{"compound": "TiNiRhGa", "space_group": "I-4m2", "method": "r²SCAN", "dNN(Ni–Ga) [Å]": 2.62, "dNN(Ti–Ni) [Å]": 2.62, "dNN(Ti–Rh) [Å]": 2.62}